r2SCAN ΔSCF on r2SCAN+rVV10 geometries run on HfO2(-111) (monoclinic, fluorinated, F coverage 18.3 nm⁻²), surface Hf atom (bonded to 4 F and 4 O; 2.2 Å below the adsorbate-free surface's top heavy atom) beside intact adsorbed XeF2, at a coverage of 0.76/nm² (remark: its lab check passed, but had no case like this; the surface is metastable, as it has a lower form; its calibration, in a metal, may not carry over; a bond of the surface opens; less sure for a transition metal in a compound) finished: core-level Hf 4f7/2 binding energy (from the vacuum level of the adsorbate-free surface, calibrated to one measured line) = 24.79 eV
r2SCAN run on an O vacancy near the interface of SiO2 on Si0.5Ge0.5(001) strained to Si, 0.9 Å into the Si0.5Ge0.5 from interface 1, total charge 0, reaction: among the atoms of Si-Si + NH3, a step that breaks N-H and forms Si-H (remark: one path at one site in one model; a more direct path may be much lower; only H's modes are counted; not checked against measurements) finished: zero-point correction to the forward barrier (with hydrogen) = -0.194 eV, zero-point correction to the forward barrier (with deuterium) = -0.137 eV, zero-point correction to the reverse barrier (with hydrogen) = -0.067 eV, zero-point correction to the reverse barrier (with deuterium) = -0.047 eV, zero-point correction to the reaction energy (with hydrogen) = -0.128 eV, zero-point correction to the reaction energy (with deuterium) = -0.090 eV
r2SCAN run on As dangling bond (backed by two Ga) with added SH near the interface of Al2O3 on As-terminated GaAs(001), 0.7 Å below the upper Al2O3/As-terminated GaAs(001) interface (interface 1), in the GaAs (remark: one site in one model; the site was built around H, so may be tight; a lower structure may be missing; the passivant doesn't stay bonded at the defect; the defect moves or rebonds away from this site; not checked against measurements) finished: binding energy (positive if bound) relative to a free SH radical (charge 0 before and after) = 2.61 eV, binding energy (positive if bound) relative to a free SH radical (Fermi level at the VBM of GaAs) = 1.88 eV, binding energy (positive if bound) relative to a free SH radical (Fermi level at mid-gap of GaAs) = 2.30 eV, binding energy (positive if bound) relative to a free SH radical (Fermi level at the CBM of GaAs) = 2.22 eV
PBEsol ΔSCF on r2SCAN+rVV10 geometries run on pristine titanium (0001) substrate, Si atom (in C5H14NSi; bonded to N and 3 C) of reacted SiMe3(NMe2) (split into C5H14NSi (on Ti) and H (on Ti)), at a coverage of 0.84/nm² (remark: its lab check passed, but had no case like this; other products may be lower) finished: core-level Si 2p3/2 binding energy (from the Fermi level, calibrated to one measured line) = 101.30 eV
HSE06 run on B3 AlAs, vacancy-mediated In diffusion on the Al sublattice, path: the lowest for long-range travel, charge -3 (remark: a rival form or path lies close; not checked against measurements) finished: migration volume (positive if pressure raises the barrier) = -3.0 Å³, slope of the migration barrier with tensile biaxial strain in the (001) plane (minimum over orientations) = -45 meV/%, slope of the migration barrier with tensile biaxial strain in the (001) plane (maximum over orientations) = 107 meV/%, slope of the migration barrier with tensile strain under uniaxial stress along [110] (minimum over orientations) = -23 meV/%, slope of the migration barrier with tensile strain under uniaxial stress along [110] (maximum over orientations) = 72 meV/%
rev-vdW-DF2 run on CHNH2* dissociation to CHNH* + H* on the (110) face of Al-terminated D0₂₃ (ZrAl3-type) ZrAl3 (remark: this method missed its lab check) finished: activation barrier from the adsorbed reactant = 0.93 eV
r2SCAN+rVV10 run on OH-terminated α-cristobalite SiO2(101) with 4.9 single Si-OH groups per nm², band of the bend of OH bonded to Hf (mixed with the torsion of OH bonded to Si; one mode per cell) at the reacting site after the step O-HfCl3* + H2O → O-HfCl2(OH)* + HCl (earlier: HfCl4 binds at O-H and loses Cl as HCl), 1.6 nm² supercell (remark: not checked against measurements; the product may have lower forms; less sure, as it couples to atoms that were held) finished: infrared intensity (per cell, field normal to the surface) = 23 km/mol
r2SCAN run on interstitial O near the interface of HfO2/SiO2 on Si(110), 2.3 Å into the amorphous HfO2 from interface 3, the second interface of SiO2 with HfO2, bonded to 3 Hf + 1 O at charge 0, bonded to 2 Hf at charge -2, Fermi level at the VBM of Si, against O2 molecules (remark: one site in one model; not checked against measurements) finished: formation energy (charge 0) = 0.58 eV
B3LYP-D4/C-PCM run on the third transition state in the aqueous cleavage of the Si-C bond of SiF3-CH2OH (a cluster model of a low-k film, as made or after a plasma) by HF2⁻, 3 further explicit waters, etchant at 1 mol/L, associative path; at this point: Si-C breaks and H transfer finished: Si-C distance (bond to the leaving group) = 2.268 Å, magnitude of the imaginary frequency = 1382 cm-1
PBEsol on r2SCAN geometries run on amorphous Nb2O5 with one added La atom, E_F at midgap (remark: not checked against measurements; a learned potential made the glass) finished: most stable charge state = 3 e
rev-vdW-DF2 run on Ni(111) with adsorbed Ni(CO)3 (remark: some starts fell apart, so it may be short-lived) finished: shortest bond from adsorbate Ni to surface Ni = 2.40 Å, shortest bond from adsorbate C to surface Ni = 1.92 Å, longest Ni-O bond length within the adsorbate = 2.20 Å, C-O bond length within the adsorbate = 1.22 Å
RPBE//r2SCAN+rVV10 run on bare monoclinic ZrO2(001) slab, etch step CF4(g) → CF3 (on 1 O and 1 Zr) + F (on 2 Zr) (CF4 breaking its C-F bond), 1.07 nm² supercell (remark: not checked against measurements; the surface is metastable, as it has a lower form) finished: adsorption energy before reaction (negative if bound) = 0.28 eV, reaction energy (from the separated reactants to the product) = -1.79 eV
RPBE//rev-vdW-DF2 run on reaction Ru(PhEt)(chd)* → Ru(cyclo[C(CHCH3)CHCHCHCHCH])(chd)* + H* on Ru(10-11), PhEt: ethylbenzene, chd: 1,3-cyclohexadiene (remark: an adsorbed state has a lower form, perhaps behind a barrier) finished: activation barrier from the adsorbed reactant = 0.86 eV
HSE06 on r2SCAN geometries run on amorphous In-Ga-Zn oxide (In:Ga:Zn = 1:2:1), Ga atom (bonded to 5 O; 2.65 Å from the defect) at interstitial H (charge +1; as a hydroxyl; nearest metals Zn at 2.2 Å, Zn at 2.6 Å, Ga at 2.7 Å, Ga at 2.8 Å and In at 2.9 Å) (remark: such values missed their lab check; a learned potential made the glass) finished: quadrupole coupling C_Q of ⁷¹Ga = -12.1 MHz
rev-vdW-DF2 run on hydroxylated α-Al2O3(0001), with 15.3 bridging OH per nm², band of the Al-O stretch of OH bonded to two Al and Hf (mixed with the C-C stretch of CH3 bonded to C; one mode per cell) at the reacting site after the step O-H* + Hf(MeCp)2Me(OMe) → O-Hf(MeCp)2(OMe)* + CH4, 1.4 nm² cell (remark: such values missed their lab check in r2SCAN+rVV10; the product may have lower forms) finished: harmonic wavenumber = 624 cm-1
detailed balance with unit sticking on RPBE//rev-vdW-DF2 run on AlClF2 adspecies on the Al termination of NiAl(100) (remark: the same calculation in rev-vdW-DF2 missed its lab check on binding energies) finished: log10 of the desorption rate constant in s⁻¹ (200 °C) = -3.9, log10 of the desorption rate constant in s⁻¹ (300 °C) = -0.3, log10 of the desorption rate constant in s⁻¹ (400 °C) = 2.2
r2SCAN+rVV10 run on free-standing wurtzite (P6_3mc) ZnO(0001) slab with 6 cation layers, 2 H⁺ on the negative surface balanced by as many NH2⁻ on the positive surface, adsorbed in a 36 Å² (2×2) cell (remark: not checked against measurements; the bare film is only metastable) finished: energy change from the bare film (per pair of charges put on the faces, taking up NH3, negative if favorable) = -2.769 eV
HISS run on N on O's site near the interface of amorphous HfO2 on amorphous InGa3Zn2O8, 0.1 Å into the amorphous InGa3Zn2O8 from interface 1, at a site bonded to 2 Hf + 1 In (remark: one site in one model; one charge is only metastable; the glass itself may hold the carrier; includes a wider rearrangement of the stack; not converged with the cell's size; its depth differs with its charge; the same calculation in HSE06 missed its lab check) finished: transition level above valence band of amorphous InGa3Zn2O8 (+2/+1) = 4.03 eV
dielectric-dependent r2SCAN hybrid on r2SCAN geometries run on GaSb [F-43m], F_i at the Ga-terminated core of the 90° Shockley partial, Burgers vector 1/6⟨112⟩, line along ⟨110⟩, glide plane (111), core structure: glide set, with the double-period reconstruction, one defect per 17.3 Å of line (remark: the same calculation in r2SCAN missed its lab check in Si; depends on the cell, as carriers may sit on the other dislocation; an electronic state is unsure) finished: binding energy to the dislocation (positive if they attract, Fermi level at mid-gap, charge 0 at the core and -1 in the bulk) = 1.11 eV
LAK ΔSCF on r2SCAN geometries run on amorphous In-Ga-Zn oxide (In:Ga:Zn = 1:3:6), Zn atom (neighbours O at 1.95, 2.11 and 2.23 Å; H at 1.73 Å; nearest metal Zn at 2.67 Å; 1.66 Å from the defect) at an O vacancy with one H 2.3 Å away (charge -1; as H on metal; the missing O was bonded to 1 Ga and 3 Zn; the metals nearest to the vacant site are Ga at 1.5 Å, Zn at 1.7 Å, Zn at 1.7 Å, Zn at 2.6 Å and In at 3.4 Å) (remark: not checked against measurements; a learned potential made the glass; metals trap two of the electrons, and in HSE06 such forms are almost never as stable as charge +1; without the cell's charged background, about 0.2 eV higher per unit of positive charge) finished: core-level Zn 2p binding-energy shift (relative to its element's mean in the defect-free film) = 0.18 eV
r2SCAN+rVV10 run on alpha-Sb2Te3, Sb-site Ba finished: Bader charge of the Ba atom (defect charge -1) = 1.33 e
LDA on rescaled PBEsol geometries run on Rh [Fm-3m], step along [1-10] on the (110) surface, unreconstructed, one layer high, from the vicinal (7 7 -1) surface with terraces 13.2 Å wide (remark: rough, as it depends on the slab's thickness; such dipoles came out smaller than the few measured ones) finished: step dipole moment per period (positive if it lowers the work function) = -0.061 D
r2SCAN run on wurtzite AlN, N-site Sb, total magnetic moment 0 μB for q = 0 and 1 μB for q = -1 (remark: one charge would lose its carrier to a band) finished: mass-weighted displacement ΔQ between the charge states (0/-1) = 2.32 amu^½ Å, largest displacement of an atom between the charge states (0/-1) = 0.19 Å
r2SCAN ΔSCF on r2SCAN+rVV10 geometries run on bare Ta(110), O atom (in CO; bonded to C, and to 2 Ta of the surface) of the adsorbed product of the step Mo(CO)6 → Mo(CO)5* + CO*, coverage 0.81 per nm² (remark: not checked against measurements; the product may have lower forms) finished: core-level O 1s binding-energy shift (relative to O bonded to C in gaseous hexacarbonylmolybdenum, after adding the adsorbate-free surface's work function) = -3.25 eV, initial-state part of the O 1s shift (relative to O bonded to C in gaseous hexacarbonylmolybdenum, after adding the adsorbate-free surface's work function) = -0.34 eV, final-state (screening) part of the O 1s shift (relative to O bonded to C in gaseous hexacarbonylmolybdenum, after adding the adsorbate-free surface's work function) = -2.91 eV